Calculated properties

formula & space group & case & method & result \\
\hline
Ag2LaSbTe3S & Pm & - & GGA-PBEsol & mean atomic volume 27.0 Å3/atom \\
Li2Ta2SeS3 & P3m1 & - & DFT-LDA & heat of formation -1.38 eV/atom \\
Hg2ZnSb2 & P3m1 & -0.5% biaxial strain in the (0001) plane & PET-OMAD-S (machine-learned potential) & mean atomic volume 24.9 Å3/atom \\
Ni3Cu2Zn3 & Immm & - & r²SCAN & a-axis lattice constant 2.773 Å; lattice parameter b 4.079 Å; c-axis lattice parameter 16.43 Å; crystallographic density Dx 8.922 g/cm³; nearest-neighbor distance averaged over all atoms 2.459 Å; shortest Ni–neighbor distance in the first coordination shell 2.448 Å \\